Calculated properties

According to DFT (r2SCAN), the neutral P vacancy in cubic AlP (supercell of 54 atoms) (remark: doubtful: the moment doesn't fit the electron count, so bands are partly filled on this k-mesh) has a net spin magnetisation per cell of 0.750 μB and a maximum local spin moment of 0.040 μB.
At the HSE06@PBE level, neutral antisite Si on the Sn sublattice in SnSi₇ (space group Amm2) (supercell of 32 atoms) shows a theoretical widest DOS gap near the Fermi level EF of 0.916 eV and a theoretical gap between the highest occupied and lowest unoccupied levels of 0.916 eV.
At the DFT (r2SCAN) level, a Bi substitutional on Ge (next to 1 Ge and 3 Sn) in SnGe₃ (space group R3m) (site fraction 1/21) shows a density of states within about 0.4 eV of the Fermi energy of 0.132 states/eV per atom.
According to DFT (r2SCAN), a substitutional Mo atom in W (site fraction 1/32) (remark: doubtful: it includes the strain energy of another functional's geometry) has a substitution energy of 0.01 eV.
At the DFT (r2SCAN) level, Ga₂AsCl (100) (space group Pmn2₁) (4.0 Å slab) shows an electron affinity χ of 3.97 eV.
At the CHGNet 0.3.0 (machine-learned potential) level, Ga₂AlAs₃ (112̄0) (space group P3m1) (4.0 Å slab) shows a surface energy γ of 0.34 J/m².
According to DFT (r2SCAN), neutral antisite Sb on the Ga sublattice (site 1 of 3) in In₃Ga₃As₅Sb (space group P3m1) (supercell of 48 atoms) has a theoretical gap between the highest occupied and lowest unoccupied levels of 0.000 eV.
According to WC, the (001) surface plane of galena (PbS) (space group Fm3̄m) (14.9 Å slab) (remark: doubtful: it includes the strain energy of another functional's geometry) has a surface energy γ of 0.33 J/m².
According to DFT (PBE), a film with its surfaces parallel to the (110) planes of InAs (thickness: approx. 9 Å) has an ionisation energy of 4.80 eV.
At the DFT (r2SCAN) level, In substituting for Hg in HgZnSeTe (space group R3m) (1 in 7) shows a lattice parameter a of 4.348 Å, a c-axis lattice parameter of 21.43 Å, an average nearest-neighbor distance at the 4-coordinate dopant site of 2.701 Å and an atomic volume change ΔΩ/Ω0 of 0.967 %.
At the DFT (PBEsol) level, the (010) surface of InSn (space group C2/m) (5.1 Å film) shows a theoretical band-gap energy of 0.00 eV. In the lab, bulk InSn (phase not stated) shows a band gap of 0 eV (a metal, no gap).
According to DFT (PBEsol), InAu₃O₂ (space group R3̄m) has an average volume per atom of 18.9 Å³ per atom.